DFT results

TaW2 (Fmmm) / GGA-PBE / a-axis lattice constant 3.215 angstrom / b 4.581 angstrom / cell length c 13.63 angstrom / density 18.15 g/cm3 / mean nearest-neighbour distance 2.753 angstrom / minimum distance from Ta to its nearest neighbors 2.798 angstrom
Co7Cu (C2/m) / GGA-PBEsol / a-axis lattice constant 7.770 angstrom / b 3.497 angstrom / cell length c 6.980 angstrom / density 9.322 g/cm3 / mean nearest-neighbour distance 2.437 angstrom / lattice parameter β (conventional cell) 116.6 deg